DFT-LDA predicts that ScCu2Zn in #225 has a density of states N(E) averaged over approximately E_F ± 0.4 eV of 0.564 states/eV per atom.
HSE predicts that AgGaTe2 in Amm2 (-2.4% uniaxial strain along [010]) has a density of states N(E) averaged over approximately E_F ± 0.4 eV of 0.138 states/eV per atom.
LAK gives Al3Se2 in #166 a density of states N(E) averaged over approximately E_F ± 0.2 eV of 0.278 states/eV per atom.
r²SCAN gives tetragonal lanthanum vanadate in #141 (-1% strain applied along the [100] axis) (remark: doubtful) a direction-averaged hole mass m_h (harmonic mean) of 1.521 mₑ.